First-principles data

crystal & system & functional & partial charge q from Bader analysis of one O atom 3.0 Å away from the defect center, the higher in signed value of 2 types there [e] & Bader charge on a single Hf atom at 3.0 Å from the defect centre [e] & Bader charge on a single O atom at 3.1 Å from the defect centre [e] & Bader charge on a single O atom at 3.2 Å from the defect centre [e] & Bader charge on a single O atom at 3.5 Å from the defect centre [e] & Bader charge on a single O atom at 3.8 Å from the defect centre [e] \\
\hline
baddeleyite-type HfO₂ & (Al_Hf–Zr_Hf) defect complex, charge state -1 & r2SCAN & -1.30 & 2.64 & -1.43 & -1.30 & -1.42 & -1.35 \\